Simulation summary

the reaction Co(CO)3(NO)* → Co(CO)2(NO)* + CO* on Co/Si-terminated CoSi(100) precovered with 13.7 Si per nm², 1.17 nm² cell by rev-vdW-DF2 (remark: this method missed its lab check on clean surfaces' barriers) => transition-state energy referenced to the vapour-phase reactant -1.17 eV
Si(100)-(2×1), with one H on each dimer atom, band of the C-C stretch of CH3 bonded to C (the lower in wavenumber of 2 such; 2 modes per cell) at the reacting site after the step Si-H* + Ir(acac)3 → Si-Ir(acac)2* + Hacac, 1.2 nm² cell by DFT-PBEsol (remark: the product may have lower forms) => intensity-weighted average harmonic wavenumber 954 cm^-1
gaseous BCl2(OEt), name: dichloro(ethoxy)borane by binary-encounter-Bethe (BEB) theory on G0W0 levels//ωB97X-D3(BJ) (remark: not checked against measurements) => electron energy at which the ionization cross section peaks 76 eV
amorphous SiO2 with 4.1 OH/nm², band of the antisymmetric deformation of CH3 bonded to N (mixed with the antisymmetric deformation of CH3 bonded to C; scissor of CH2 bonded to C and N; 4 modes per cell) at the reacting site before the step (O)2Hf(NEtMe)2* + H2O → (O)2Hf(NEtMe)(OH)* + HNEtMe (earlier: Hf(NEtMe)4 binds at O-H and loses NEtMe as HNEtMe, then the grafted group loses NEtMe as HNEtMe to another O-H), simulation cell of 1.5 nm² by rev-vdW-DF2 (remark: such values missed their lab check in r2SCAN+rVV10; one small patch, and a learned potential made the glass) => intensity-weighted average harmonic wavenumber 1434 cm^-1
iridium in Fm-3m, no. 225, O-S pair (both atoms off-center substitutionals on Ir sites), 108-atom host supercell by DFT-r2SCAN (remark: this method missed its lab check on indium's pairs in Cu and Ag; may include binding to the vacancies beside the guests; the two sharing one site, which wasn't tried, may be lower) => Eb of the most stable configuration found (Eb > 0 for attraction) 0.960 eV
reaction Cu(acac)2* + H* → Cu(acac)* + Hacac* on Al/Cu-terminated η2-CuAl(001) (axes b < c < a), Hacac: acetylacetone (enol), acac: acetylacetonate by rev-vdW-DF2 (remark: this method puts whole depositions too far uphill) => ΔE_rxn (species adsorbed separately) -0.94 eV
beta-Ga2O3 in C2/m, Li on Ga's site, charge -1, spin 1/2, on the Ga site with 4 O at a mean 1.84 Å, about Cs symmetry, nucleus: O with 2 Ga at 2.01 Å and 1 Li at 2.03 Å, with the most spin by DFT-HSE06 => site-projected net spin of p character (PAW sphere) 0.719 electrons
lone Pd ad-atom on Rh(111) by DFT-PBEsol => shortest distance to an Rh atom at the most stable adsorption site 2.56 angstrom, height above the topmost atom of the clean surface at the most stable adsorption site 2.04 angstrom, Bader charge in the most favourable adsorption site -0.02 e, abs(μ_spin) on the adatom (Hirshfeld, lowest site) 0.00 μ_B, hcp-hollow energy minus fcc-hollow energy 0.037 eV
monoclinic hafnium oxide, substitutional Sn impurity at the Hf site complexed with a substitutional Si impurity at the Hf site (Sn(Hf)–Si(Hf)), charge -1, spin 1/2, about C1 symmetry, nucleus: Hf with 7 O at 2.05 to 2.26 Å, 4.02 Å from the atom with the most spin by DFT-HSE06 (remark: this charge is never the stable one; the isotropic part lacks core polarization) => isotropic component of the ¹⁷⁷Hf hyperfine tensor 10.2 MHz, dipolar ¹⁷⁷Hf hyperfine coupling constant T (A∥ = a_iso + 2T) 1.19 MHz
gas-phase ligand exchange via proton transfer Ti(CH3)Cl3 + CH3CH(CH3)OH → Ti(CH3CH(CH3)O)(CH3)Cl2 + HCl by PBE0-D3(BJ)//ωB97X-D3(BJ) (remark: the same calculation in ωB97M-V missed its lab check on transition metals' reaction enthalpies) => H(products) − H(reactants) at 298 K -11.1 kJ/mol
bare Ge(100), with buckled dimers (p(2×2)), band of the symmetric N-C stretch of CH3 bonded to N (the higher in wavenumber of 2 such; 3 modes per cell) at the reacting site after the step Hf(NMe2)4 → Hf(NMe2)3* + NMe2*, 1.3 nm² cell by r2SCAN+rVV10 (remark: the product may have lower forms) => intensity-weighted average harmonic wavenumber 956 cm^-1, harmonic frequency with H replaced by D 827 cm^-1
fragmentation of adsorbed Si3H8 into adsorbed SiH3SiHSiH3 and one hydrogen adatom on the Si-terminated (112) face of tetragonal WSi2 with silicon predeposited at an areal density of 9.6 atoms/nm², A = 1.24 nm² by RPBE//rev-vdW-DF2 (remark: the reactant is unbound in this method, so this means little) => intrinsic activation energy of the surface step, from the adsorbed reactant 0.46 eV